Simulation summary

cubic Cs3MoF6 (#225)
functional: r2SCAN+U
magnetization M: 0.30 μ_B/atom

LiCe3S4 (Pm-3m)
functional: r2SCAN meta-GGA
magnetization M: 0.00 μ_B/atom

cubic Sc2Ni6B (#225)
functional: r2SCAN meta-GGA
magnetization M: 0.09 μ_B/atom

orthorhombic La3Mg2Zn (#65)
functional: r2SCAN meta-GGA
magnetization M: 0.00 μ_B/atom

rhombohedral CoNi2IrAl4 (#166)
functional: r2SCAN meta-GGA
magnetization M: 0.25 μ_B/atom

Y3Co7Ni2 (R-3m)
functional: r2SCAN meta-GGA
magnetization M: 0.82 μ_B/atom

orthorhombic NaLiCuF4 (#74)
functional: r2SCAN meta-GGA
magnetization M: 0.00 μ_B/atom

monoclinic Ce5AmN6 (#12)
functional: r2SCAN meta-GGA
magnetization M: 0.00 μ_B/atom

YbBrCl2 (C2/m)
functional: r2SCAN+rVV10
magnetization M: 0.00 μ_B/atom

tetragonal MnCoNi2 (#139)
functional: r2SCAN meta-GGA
magnetization M: 1.71 μ_B/atom

trigonal Ti3SeCl7 (#143)
functional: r2SCAN+U+rVV10
magnetization M: 0.27 μ_B/atom

KCa3RhO6 (R-3c)
functional: r2SCAN meta-GGA
magnetization M: 0.00 μ_B/atom

tetragonal ScNpTiO6 (#102)
functional: r2SCAN meta-GGA
magnetization M: 0.22 μ_B/atom

tetragonal Na2BaNp2O7 (#139)
functional: r2SCAN+U
magnetization M: 0.00 μ_B/atom

hexagonal Cr4ZnGaC2 (#187)
functional: r2SCAN meta-GGA
magnetization M: 0.06 μ_B/atom

orthorhombic Ba4FeTi2O10 (#64)
functional: r2SCAN+U
magnetization M: 0.12 μ_B/atom

CaReF6 (R-3)
functional: r2SCAN meta-GGA
magnetization M: 0.00 μ_B/atom

triclinic CuMg2TeO6 (#1)
functional: r2SCAN meta-GGA
magnetization M: 0.00 μ_B/atom

monoclinic K3CuNi2F9 (#12)
functional: r2SCAN+U
magnetization M: 0.00 μ_B/atom

trigonal CrFeGe (#164)
functional: r2SCAN meta-GGA
magnetization M: 0.34 μ_B/atom

triclinic NiCr3(PO4)6 (#1)
functional: r2SCAN+U
magnetization M: 0.12 μ_B/atom

Sr2LaAu (P4mm)
functional: r2SCAN meta-GGA
magnetization M: 0.00 μ_B/atom

orthorhombic MnCu14Al (#38)
functional: r2SCAN meta-GGA
magnetization M: 0.00 μ_B/atom

orthorhombic Y2ScCu (#62)
functional: r2SCAN meta-GGA
magnetization M: 0.00 μ_B/atom

orthorhombic La2Co2Sn (#65)
functional: r2SCAN meta-GGA
magnetization M: 0.00 μ_B/atom

tetragonal SrFeGe (#129)
functional: r2SCAN meta-GGA
magnetization M: 0.00 μ_B/atom

orthorhombic SrFeF5 (#71)
functional: r2SCAN+U
magnetization M: 0.00 μ_B/atom

orthorhombic CsMnInF6 (#74)
functional: r2SCAN+U
magnetization M: 0.00 μ_B/atom

cubic Cs2PuCl6 (#225)
functional: r2SCAN+rVV10
magnetization M: 0.00 μ_B/atom

monoclinic Hf4NiCuAs2 (#6)
functional: r2SCAN meta-GGA
magnetization M: 0.03 μ_B/atom

cubic Cu6InO8Cl (#225)
functional: r2SCAN meta-GGA
magnetization M: 0.12 μ_B/atom

rhombohedral Mn2GaC (#166)
functional: r2SCAN meta-GGA
magnetization M: 0.00 μ_B/atom